Calculated properties

r2SCAN meta-GGA run on tetragonal Ag4Cu (No. 139) finished: cell length a = 2.858 Å, c-axis length = 19.75 Å
r2SCAN meta-GGA run on CePdGa6 (P4/mmm), Li substituting for Ga (next to 5 Ga), 1 in 24 (remark: doubtful: the cells may be in different spin or electronic states, so their differences needn't come from the stated change) finished: net spin magnetization integrated over the cell = 3.776 μB